{"formula": "monoclinic LuTaO₄(010) deposited on cubic Si(111)", "xc": "r2SCAN+rVV10 with HSE06 band edges", "VBO (film − the substrate) [eV]": -3.74, "CBO (film − the substrate) [eV]": 0.850}
{"formula": "hexagonal CdSe(101̄0) deposited on monoclinic ZrO₂(111̄)", "xc": "r2SCAN+rVV10 with HSE06 band edges", "VBO (film − the substrate) [eV]": 2.32, "CBO (film − the substrate) [eV]": -1.42}
{"formula": "cubic NaBr(110) deposited on orthorhombic Zn₂SnO₄(010) [spinel (110)]", "xc": "r2SCAN+rVV10 with HSE06 band edges", "VBO (film − the substrate) [eV]": -0.273, "CBO (film − the substrate) [eV]": 2.25}
{"formula": "rhombohedral AlF₃(011̄2) deposited on hexagonal ZnO(101̄0)", "xc": "r2SCAN+rVV10 with HSE06 band edges", "VBO (film − the substrate) [eV]": -4.75, "CBO (film − the substrate) [eV]": 3.47}
{"formula": "trigonal SiO₂(101̄0) deposited on monoclinic TaON(100)", "xc": "r2SCAN+rVV10 with HSE06 band edges", "VBO (film − the substrate) [eV]": -2.04, "CBO (film − the substrate) [eV]": 2.75}
{"formula": "orthorhombic Ta₃N₅(110) deposited on monoclinic AlGa₃N₄(010) [wurtzite (11-20)]", "xc": "r2SCAN+rVV10 with HSE06 band edges", "VBO (film − the substrate) [eV]": 0.0118, "CBO (film − the substrate) [eV]": -1.49}
{"formula": "cubic SrF₂(110) deposited on cubic CsCl(110)", "xc": "r2SCAN+rVV10 with HSE06 band edges", "VBO (film − the substrate) [eV]": -2.47, "CBO (film − the substrate) [eV]": 0.00822}
{"formula": "trigonal TiS₂(0001) deposited on tetragonal HfSiO₄(100)", "xc": "r2SCAN+rVV10 with HSE06 band edges", "VBO (film − the substrate) [eV]": 2.74, "CBO (film − the substrate) [eV]": -3.94}